Q: What does SevenNet-0 (machine-learned potential) give for Sc3CoNi2 [P4/mmm, tetragonal]?
A: The elastic constant C44 is 25.17 GPa, the Poisson's ratio (Hill average) is 0.404, the longitudinal speed of sound in a polycrystal is 5.225 km/s, the transverse speed of sound in a polycrystal is 2.099 km/s and the elastic Debye temperature is 283.1 K.

Task: estimate the DFT (PBEsol) result for Ga5PAsSb3 [R3m, rhombohedral].
Answer: elastic constant C44 31.04 GPa, Poisson's ratio (Hill average) 0.262, Vickers hardness (empirical estimate) 4.988 GPa, longitudinal speed of sound in a polycrystal 4.392 km/s, transverse speed of sound in a polycrystal 2.494 km/s and elastic Debye temperature 280.0 K

Q: What does hybrid DFT (HSE06) give for MgPo [F-43m, cubic]?
A: The elastic constant C44 is 15.64 GPa, the Poisson's ratio (Hill average) is 0.341, the longitudinal speed of sound in a polycrystal is 2.989 km/s, the transverse speed of sound in a polycrystal is 1.467 km/s and the elastic Debye temperature is 147.4 K.

Q: What does PET-OMat-S (machine-learned potential) give for SnC6Si [P3m1, trigonal]?
A: The elastic constant C44 is 74.16 GPa, the Poisson's ratio (Hill average) is 0.298, the longitudinal speed of sound in a polycrystal is 8.245 km/s, the transverse speed of sound in a polycrystal is 4.422 km/s and the elastic Debye temperature is 696.2 K.